Formula & System & Functional & Ir IAO atomic charge [e] & Intrinsic-atomic-orbital partial charge of the oxalate ligand [e] & Mean q_IAO per H₂O ligand [e] & Maximum hydrogen IAO charge [e] \\
\hline
Ir(C2O4)(H2O)4⁺ (aq) & octahedral, singlet, ligand bound by 2 carboxyl O; ligand, in any protonation state: oxalate & ωB97M-V/SMD//B3LYP-D4 with no outer waters & 1.37 & -1.32 & 0.24 & 0.453 \\